First-principles data

formula	space group	method	ΔH_f [eV atom⁻¹]
HfZr7Si4 (hafnium zirconium silicide)	No. 38	DFT (PBEsol)	-0.84